First-principles data

Crystal, System, Functional, Remark, Quadrupole coupling C_Q of ¹⁷O [MHz]
a-InGaZnO4 (cooling rate 3 K/ps), "O atom (bonded to 1 In, 1 Ga and 1 Zn; 3.46 Å from the defect) at interstitial H (charge -1; as H on metal; nearest metals Zn at 1.6 Å, Zn at 1.7 Å, Ga at 2.7 Å, In at 2.9 Å and In at 3.3 Å)", HSE06 on r²SCAN geometries, such values missed their lab check; a learned potential made the glass; usually not the lowest form at this charge, 5.67